r²SCAN gives an O atom (bonded to 1 Ga and 2 Zn at 1.79 to 1.95 Å) in melt-quenched amorphous InGaZnO4 (quench rate 3 K/ps) (quenched structure 5, no defects) (remark: such values missed their lab check; a learned potential made the glass) a ¹⁷O quadrupolar coupling constant C_Q of 4.78 MHz and a quadrupolar asymmetry parameter ηQ of 0.63.